hydroxylated monoclinic HfO2(-111), with 2.3 terminal OH and 2.3 bridging OH per nm², surface Hf atom (bonded to 6 O, and to O of the adsorbate; 2.0 Å below the adsorbate-free surface's top heavy atom) beside intact adsorbed hexafluoroacetylacetone (enol), coverage 0.76 per nm² / r2SCAN+rVV10 (remark: at best metastable, as a reacted form is lower; a bond of the surface opens) / shortest Hf–O bond length 2.07 Å / longest Hf–O bond 2.23 Å / surface–adsorbate Hf–O bond length 2.11 Å